According to DFT-HSE06, OSe3Te (P1) has a calculated band gap of 2.11 eV.
According to DFT-PBEsol, ordered InP0.5As0.5 (P3m1) has a volume of 26.7 Å³ per atom.